Computed values

| compound | symmetry | case | method | result |
|---|---|---|---|---|
| BaMg5Bi4 | P-3m1 | (0001) surface, ending in half a plane of Mg over Bi | r²SCAN+rVV10 | displacement of surface magnesium atoms away from the middle of the slab -1.16 Å |
| PrOsPO | P4/nmm | (101) surface, ending in P over OsO | DFT-r2SCAN | displacement of surface phosphorus atoms away from the middle of the slab -0.09 Å |
| Ta4C3N | Pm-3m | (110) surface, ending in half a plane of Ta2C2 over Ta2CN | DFT-r2SCAN | displacement of surface tantalum atoms away from the middle of the slab -0.30 Å; displacement of surface carbon atoms away from the middle of the slab -0.02 Å |
| (100) SrSnSiO$_5$ surface | C2/c | top layer O, then O and SrSnSiO | DFT-r2SCAN | displacement of surface oxygen atoms away from the middle of the slab -0.16 Å |
| BaCuO2 | Cmcm | (001) surface, ending in BaCuO2 over BaCuO2, pattern: 1 of 2 that end so | DFT-r2SCAN | displacement of surface barium atoms away from the middle of the slab 0.01 Å; displacement of surface copper atoms away from the middle of the slab -0.13 Å |
| (100) NiSbF surface | Pmmn | top layer a half layer of NiSbF, then NiSbF | DFT-r2SCAN | displacement of surface nickel atoms away from the middle of the slab -0.95 Å; displacement of surface antimony atoms away from the middle of the slab 0.12 Å; displacement of surface fluorine atoms away from the middle of the slab 0.95 Å |
| WMo3 | C2/m | (001) surface, ending in Mo over Mo, Mo, W, Mo, W, Mo, Mo, Mo, Mo and W | DFT-r2SCAN | displacement of surface molybdenum atoms away from the middle of the slab -0.20 Å |
| (001) ScTaRu$_2$ surface | P4/mmm | top layer a half layer of Sc, then Ru | DFT-r2SCAN | displacement of surface scandium atoms away from the middle of the slab -0.17 Å |
| (110) PdAl$_2$ surface | Fm-3m | top layer PdAl$_2$, then PdAl$_2$ | DFT-r2SCAN | displacement of surface palladium atoms away from the middle of the slab -0.03 Å; displacement of surface aluminum atoms away from the middle of the slab -0.11 Å |
| C15 CaNi2 | Fd-3m | (111) surface, ending in half a plane of Ni over Ca | DFT-r2SCAN | displacement of surface nickel atoms away from the middle of the slab -0.33 Å |
| Sr5SeS4 | C2/m | (101) surface, ending in Sr5SeS4 over Sr5SeS4 | r²SCAN+rVV10 | displacement of surface strontium atoms away from the middle of the slab -0.06 Å; displacement of surface sulfur atoms away from the middle of the slab -0.01 Å; displacement of surface selenium atoms away from the middle of the slab 0.09 Å |
| (010) LaMg$_5$Ir$_2$ surface | Immm | top layer 2 Mg, then LaMgIr$_2$ | DFT-r2SCAN | displacement of surface magnesium atoms away from the middle of the slab 0.00 Å |